crystal, case, method, remark, result
reaction Mo(N(CH3)2)4* → Mo(N(CH3)2)3* + N(CH3)2* on Mo(110) precovered with 4.6 O per nm², 1.75 nm² cell, harmonic transition-state theory on rev-vdW-DF2, "this method missed its lab check on clean surfaces' barriers; the barrier may be too high, as the path starts above the reactants' lowest state; the saddle has no imaginary mode on a rigid slab; may be too fast, as any rise to the separated fragments isn't counted", "log10(kf/s⁻¹) at 200 °C 8.7; log10(kf/s⁻¹) at 300 °C 9.3; log10(kf/s⁻¹) at 400 °C 9.8; log10 of the reactive sticking probability at 300 °C, assuming no blocking by the layer 0.0"
HCO* → CH* + O* on Ru(10-11), -, harmonic transition-state theory on r2SCAN+rVV10//rev-vdW-DF2, the same calculation in rev-vdW-DF2 missed its lab check on barriers, "log10(kf/s⁻¹) at 200 °C 6.9; log10(kf/s⁻¹) at 300 °C 8.0; log10(kf/s⁻¹) at 400 °C 8.8; log10 of the reverse rate coefficient in s⁻¹ per surface site at 300 °C, for unit coverages of the reacting species -5.0"
"elementary step cyclo[CH₂CH₂CH₂CHCH₂CH₂CHCH]* → 1,5-COD* + H* over Ir(211)", "cod: 1,5-cyclooctadiene", harmonic transition-state theory on rev-vdW-DF2, this method missed its lab check on barriers, "log10(kf/s⁻¹) at 200 °C 11.3; log10(kf/s⁻¹) at 300 °C 11.6; log10(kf/s⁻¹) at 400 °C 11.9; log10 of the reverse rate coefficient in s⁻¹ per surface site at 300 °C, for unit coverages of the reacting species 4.4"